Simulation summary

Q: What does GGA-PBE give for ordered Si0.25Ge0.75O2 [C2] (-2.4% biaxial strain in the (010) plane)?
A: The average volume per atom is 15 A^3/atom.

Task: estimate the GGA-PBE result for NbMoSi4 [Cmmm].
Answer: formation energy from the elements -0.5 eV per atom